Computed values

monoclinic EuRuGeSi [P2₁/m] | r²SCAN | nearest neighbours (Ru–Si) 2.36 Å | nearest neighbours (Ru–Ge) 2.47 Å | nearest neighbours (Eu–Si) 3.04 Å
triclinic C₁₇H₁₃FN₂OS [P1̄] | r2SCAN+rVV10 | nearest neighbours (H–N) 1.02 Å | nearest neighbours (C–H) 1.08 Å | nearest neighbours (C–O) 1.22 Å | nearest neighbours (C–C) 1.35 Å | nearest neighbours (C–F) 1.35 Å | nearest neighbours (C–N) 1.35 Å
tetragonal TaRuPt₂ [I4/mmm] | r²SCAN | nearest neighbours (Pt–Pt) 2.74 Å | nearest neighbours (Ta–Ru) 2.74 Å
triclinic C₄H₁₄N₃O₁₂S₂Tb [P1̄] | r2SCAN+rVV10 | nearest neighbours (H–O) 0.97 Å | nearest neighbours (H–C) 1.09 Å | nearest neighbours (N–O) 1.21 Å | nearest neighbours (O–S) 1.53 Å | nearest neighbours (Tb–O) 2.28 Å